BaGeLaPd (Pmmn, orthorhombic) by r2SCAN+rVV10 -> volume per atom 28.9 Å³/atom
BaCsLi₂Pt₂ (P4/nmm, tetragonal) by r2SCAN+rVV10 -> volume per atom 25.1 Å³/atom